Computed values

Q: What does LDA give for Ti3MoRuCo (No. 99) (+1% biaxial strain parallel to (001))?
A: The magnetization M is 0.00 μ_B/atom.

Task: estimate the PBEsol result for awaruite (Ni3Fe) (+1.2% biaxial strain parallel to (001)).
Answer: magnetization M 1.17 μ_B/atom
Experimentally, unstrained Fe0.25Ni0.75 (Pm-3m) has a saturation moment per atom of 1.22 μB (single crystal, 300 K, atomically ordered, volume magnetization).

Q: What does PBEsol give for CrNiO2 (No. 156)?
A: The magnetization M is 1.12 μ_B/atom.

Q: What does PBE give for Fe3SnSi (No. 160) (+1% biaxial strain parallel to (0001))?
A: The magnetization M is 1.11 μ_B/atom.

Q: What does PBE give for VFeNiSi (No. 119)?
A: The magnetization M is 0.00 μ_B/atom.

Q: What does PBE give for Ba2TiRuO6 (P4/mmm) (-0.5% biaxial strain in the (001) plane) (remark: doubtful)?
A: The magnetization M is 0.06 μ_B/atom.

Task: estimate the revTPSS result for CaFeOS (No. 36).
Answer: magnetization M 0.00 μ_B/atom

Task: estimate the PBE result for cubic tetranickel nitride.
Answer: magnetization M 0.36 μ_B/atom

Task: estimate the r2SCAN result for VSnSe4 (No. 164) (+1.5% strain applied along the [11-20] axis).
Answer: magnetization M 0.19 μ_B/atom

Task: estimate the PBE result for neodymium monosulfide (No. 225) (-2% biaxial strain parallel to (001)).
Answer: magnetization M 1.80 μ_B/atom

Q: What does PBEsol give for Magnéli phase V5O9 (+2.4% biaxial strain parallel to (001))?
A: The magnetization M is 0.50 μ_B/atom.

Task: estimate the PBEsol result for Pd4Ni3 (No. 166) (+1% biaxial strain parallel to (0001)).
Answer: magnetization M 0.51 μ_B/atom